Calculated properties

Task: estimate the r2SCAN result for Zn₂Sr₂Ge [C2/m, no. 12].
Answer: unscreened plasma frequency 2.22 eV, √⟨v_F²⟩ 3.79 ×10⁵ m/s, bulk resistivity × electron mean free path 40.6 ×10⁻¹⁶ Ω m², lowest free-carrier plasma energy 1.74 eV, Drude plasma energy (maximum over directions) 2.74 eV and ρλ product along the best axis 28.3 ×10⁻¹⁶ Ω m²

Q: What does r2SCAN+rVV10 give for NaCl-type mercury polonide?
A: The unscreened plasma frequency is 6.98 eV, the √⟨v_F²⟩ is 9.81 ×10⁵ m/s and the bulk resistivity × electron mean free path is 10.5 ×10⁻¹⁶ Ω m².

Q: What does r2SCAN give for YB [P4/mmm, no. 123]?
A: The unscreened plasma frequency is 2.21 eV, the √⟨v_F²⟩ is 3.22 ×10⁵ m/s, the bulk resistivity × electron mean free path is 34.6 ×10⁻¹⁶ Ω m², the lowest free-carrier plasma energy is 1.68 eV, the Drude plasma energy (maximum over directions) is 3.01 eV and the ρλ product along the best axis is 20.4 ×10⁻¹⁶ Ω m².

Task: estimate the r2SCAN result for GaCu₅La₆ [Cmmm, no. 65].
Answer: unscreened plasma frequency 3.56 eV, √⟨v_F²⟩ 4.10 ×10⁵ m/s, bulk resistivity × electron mean free path 17.4 ×10⁻¹⁶ Ω m², lowest free-carrier plasma energy 3.47 eV, Drude plasma energy (maximum over directions) 3.61 eV and ρλ product along the best axis 16.7 ×10⁻¹⁶ Ω m²

Task: estimate the r2SCAN+rVV10 result for Au₂BaP [I4̄m2, no. 119].
Answer: unscreened plasma frequency 3.32 eV, √⟨v_F²⟩ 4.92 ×10⁵ m/s, bulk resistivity × electron mean free path 23.3 ×10⁻¹⁶ Ω m², lowest free-carrier plasma energy 2.77 eV, Drude plasma energy (maximum over directions) 4.20 eV and ρλ product along the best axis 17.2 ×10⁻¹⁶ Ω m²

Task: estimate the r2SCAN result for CaSr₈ [I4/mmm, no. 139].
Answer: unscreened plasma frequency 3.08 eV, √⟨v_F²⟩ 5.46 ×10⁵ m/s, bulk resistivity × electron mean free path 29.4 ×10⁻¹⁶ Ω m², lowest free-carrier plasma energy 3.05 eV, Drude plasma energy (maximum over directions) 3.12 eV and ρλ product along the best axis 28.5 ×10⁻¹⁶ Ω m²

Q: What does r2SCAN give for AlCu₄Zr₅ [P4/mmm, no. 123]?
A: The unscreened plasma frequency is 3.09 eV, the √⟨v_F²⟩ is 3.37 ×10⁵ m/s, the bulk resistivity × electron mean free path is 19.5 ×10⁻¹⁶ Ω m², the lowest free-carrier plasma energy is 3.01 eV, the Drude plasma energy (maximum over directions) is 3.14 eV and the ρλ product along the best axis is 18.2 ×10⁻¹⁶ Ω m².

Q: What does r2SCAN give for MgAg6 [R-3m]?
A: The unscreened plasma frequency is 8.25 eV, the √⟨v_F²⟩ is 12.7 ×10⁵ m/s, the bulk resistivity × electron mean free path is 9.48 ×10⁻¹⁶ Ω m², the lowest free-carrier plasma energy is 8.01 eV, the Drude plasma energy (maximum over directions) is 8.36 eV and the ρλ product along the best axis is 9.22 ×10⁻¹⁶ Ω m².

Task: estimate the r2SCAN result for Sn₃Ga₄In₂ [C2/m, no. 12].
Answer: unscreened plasma frequency 7.60 eV, √⟨v_F²⟩ 10.9 ×10⁵ m/s, bulk resistivity × electron mean free path 9.83 ×10⁻¹⁶ Ω m², lowest free-carrier plasma energy 6.60 eV, Drude plasma energy (maximum over directions) 8.55 eV and ρλ product along the best axis 8.08 ×10⁻¹⁶ Ω m²

Q: What does r2SCAN give for Pd₂LuSi₂ [I4/mmm, no. 139]?
A: The unscreened plasma frequency is 5.61 eV, the √⟨v_F²⟩ is 6.93 ×10⁵ m/s, the bulk resistivity × electron mean free path is 11.0 ×10⁻¹⁶ Ω m², the lowest free-carrier plasma energy is 4.77 eV, the Drude plasma energy (maximum over directions) is 7.00 eV and the ρλ product along the best axis is 7.55 ×10⁻¹⁶ Ω m².

Task: estimate the r2SCAN result for Au3SnBi [P21/c].
Answer: unscreened plasma frequency 3.78 eV, √⟨v_F²⟩ 5.87 ×10⁵ m/s, bulk resistivity × electron mean free path 21.7 ×10⁻¹⁶ Ω m², lowest free-carrier plasma energy 3.52 eV, Drude plasma energy (maximum over directions) 4.02 eV and ρλ product along the best axis 19.3 ×10⁻¹⁶ Ω m²

Task: estimate the r2SCAN result for Ba₈Si [I4/mmm, no. 139].
Answer: unscreened plasma frequency 1.69 eV, √⟨v_F²⟩ 2.45 ×10⁵ m/s, bulk resistivity × electron mean free path 44.5 ×10⁻¹⁶ Ω m², lowest free-carrier plasma energy 1.60 eV, Drude plasma energy (maximum over directions) 1.86 eV and ρλ product along the best axis 37.8 ×10⁻¹⁶ Ω m²

Q: What does r2SCAN give for Rh₁₂Ca₂Si₇ [P3̄, no. 147]?
A: The unscreened plasma frequency is 2.82 eV, the √⟨v_F²⟩ is 3.28 ×10⁵ m/s, the bulk resistivity × electron mean free path is 21.3 ×10⁻¹⁶ Ω m², the lowest free-carrier plasma energy is 2.58 eV, the Drude plasma energy (maximum over directions) is 3.25 eV and the ρλ product along the best axis is 15.6 ×10⁻¹⁶ Ω m².

Q: What does r2SCAN give for Pt₃TiLa₂Si₄ [P4̄m2, no. 115]?
A: The unscreened plasma frequency is 3.10 eV, the √⟨v_F²⟩ is 4.29 ×10⁵ m/s, the bulk resistivity × electron mean free path is 24.9 ×10⁻¹⁶ Ω m², the lowest free-carrier plasma energy is 0.94 eV, the Drude plasma energy (maximum over directions) is 3.73 eV and the ρλ product along the best axis is 17.5 ×10⁻¹⁶ Ω m².

Task: estimate the r2SCAN+U result for Ce₂SrRb₃O₆ [C2/m, no. 12].
Answer: unscreened plasma frequency 0.23 eV, √⟨v_F²⟩ 0.22 ×10⁵ m/s, bulk resistivity × electron mean free path 207 ×10⁻¹⁶ Ω m², lowest free-carrier plasma energy 0.07 eV, Drude plasma energy (maximum over directions) 0.29 eV and ρλ product along the best axis 141 ×10⁻¹⁶ Ω m²

Task: estimate the r2SCAN result for AgCu₂Pd₈ [C2/m, no. 12].
Answer: unscreened plasma frequency 4.07 eV, √⟨v_F²⟩ 2.88 ×10⁵ m/s, bulk resistivity × electron mean free path 11.5 ×10⁻¹⁶ Ω m², lowest free-carrier plasma energy 3.55 eV, Drude plasma energy (maximum over directions) 4.39 eV and ρλ product along the best axis 9.23 ×10⁻¹⁶ Ω m²